DFT results

r2SCAN gives Ti3Cr2N5 (C2/m) a density of states N(E) averaged over approximately E<sub>F</sub> ± 0.2 eV of 0.262 states/eV per atom, a DOS spin polarization near E<sub>F</sub> of -54.88 % and a maximum site-projected spin moment of 2.057 Bohr magnetons.
PBE predicts that the (0 0 1) facet of LiNiO<sub>2</sub> (I4<sub>1</sub>/amd) (6.3 Å thick) has a density of states N(E) averaged over approximately E<sub>F</sub> ± 0.2 eV of 0.523 states/eV per atom.